Computed values

| compound | symmetry | theory | misfit strain for the best symmetry-preserving match to Ni(111) [%] | minimal coincident interface area (MCIA) with Ni(111) at 2% tolerance [Å²] | lattice mismatch strain with Ni(111) for the best simple match that retains symmetry [%] | epitaxial strain on Ni(111) (best simple match) [%] |
|---|---|---|---|---|---|---|
| CrVO3 | R-3 | r2SCAN+U | 1.4 | 21 | 1.4 | 1.4 |